Simulation summary

MACE-MPA-0 (machine-learned potential) predicts that a (100) slab of monoclinic ZnPtSr2 [P21/m] (11.5 Å film) has a surface energy per unit area of 0.45 J m-2.
hybrid DFT (HSE06) gives the (10-10) surface of WPt5 [R32] (5.5 Å film) (remark: doubtful: it includes the strain energy of another functional's geometry) a surface energy per unit area of 2.20 J m-2.
PET-OMat-S (machine-learned potential) predicts that a (010) slab of orthorhombic AlNiW [Cmmm] (14.7 Å film) has a surface energy per unit area of 3.00 J m-2.
PET-OMat-S (machine-learned potential) gives the (10-11) surface of Y4Ir2Pd [R-3m] (8.2 Å film) a surface energy per unit area of 1.08 J m-2.
DFT (PBEsol) gives the (110) surface of NbCo2Ga [Fm-3m] (8.3 Å film) a surface energy per unit area of 2.22 J m-2.
DFT (PBEsol) predicts that a (101) slab of tetragonal Al3NiCo2 [P4/mmm] (10.7 Å film) has a surface energy per unit area of 2.78 J m-2.
PET-OMat-S (machine-learned potential) gives a (010) slab of orthorhombic RhIr2Cr [Ama2] (9.3 Å film) a surface energy per unit area of 2.53 J m-2.
DFT (r2SCAN) predicts that a (10-10) slab of hexagonal InPd2Sr [P63/mmc] (7.9 Å film) has a surface energy per unit area of 1.11 J m-2.
PET-MAD-S 1.6 (machine-learned potential) predicts that a (010) slab of orthorhombic PtTa [Cmcm] (10.4 Å film) has a surface energy per unit area of 2.56 J m-2.
HISS predicts that a (001) slab of monoclinic NbZrO4 [C2/m] (6.4 Å film) (remark: doubtful: it includes the strain energy of another functional's geometry) has a surface energy per unit area of 1.24 J m-2.
HSE12 predicts that a (100) slab of tetragonal CuAgW [I4mm] (10.9 Å film) (remark: doubtful: it includes the strain energy of another functional's geometry) has a surface energy per unit area of 1.85 J m-2.
hybrid DFT (HSE06) predicts that a (111) slab of cubic Sn2Sc6O [Fm-3m] (15.3 Å film) (remark: doubtful: it includes the strain energy of another functional's geometry) has a surface energy per unit area of 1.12 J m-2.
DFT (PBEsol) gives a (010) slab of orthorhombic SnTi3 [Cmcm] (15.6 Å film) a surface energy per unit area of 1.74 J m-2.
PET-OMat-S (machine-learned potential) gives a (100) slab of orthorhombic AlCo2YC [Cmcm] (5.7 Å film) a surface energy per unit area of 1.92 J m-2.
PET-OMAD-S (machine-learned potential) gives the (11-20) surface of SrCaNCl [R3m] (11.2 Å film) a surface energy per unit area of 0.85 J m-2.
rev-vdW-DF2 gives a (11-20) slab of rhombohedral Al4Cu2Ti [R3m] (5.6 Å film) (remark: doubtful: it includes the strain energy of another functional's geometry) a surface energy per unit area of 1.32 J m-2.
SevenNet-l3i5 (machine-learned potential) predicts that a (10-10) slab of hexagonal Ga2PdHf6 [P-62m] (13.5 Å film) has a surface energy per unit area of 1.32 J m-2.
PET-OMat-S (machine-learned potential) gives a (010) slab of orthorhombic Nb2HfP [Cmcm] (4.9 Å film) a surface energy per unit area of 2.17 J m-2.
DFT (r2SCAN) gives a (11-20) slab of rhombohedral Sn3Cu2Au [R-3] (10.9 Å film) a surface energy per unit area of 0.78 J m-2.
r2SCAN+D3(BJ)-ATM predicts that the (001) surface of TaNb4 [I4/m] (4.9 Å film) has a surface energy per unit area of 2.68 J m-2.
hybrid DFT (HSE06) gives a (10-10) slab of hexagonal ZnCuY [P-62m] (6.1 Å film) (remark: doubtful: it includes the strain energy of another functional's geometry) a surface energy per unit area of 1.44 J m-2.
N12 predicts that a (001) slab of monoclinic MoYN3 [C2/c] (8.6 Å film) (remark: doubtful: it includes the strain energy of another functional's geometry) has a surface energy per unit area of 1.48 J m-2.
PET-OMat-S (machine-learned potential) predicts that a (101) slab of tetragonal AlCoFe4 [P4/mmm] (10.7 Å film) has a surface energy per unit area of 2.33 J m-2.
DFT (r2SCAN) gives a (10-11) slab of hexagonal Zn6Mg6Ca [P6/mmm] (4.2 Å film) a surface energy per unit area of 0.92 J m-2.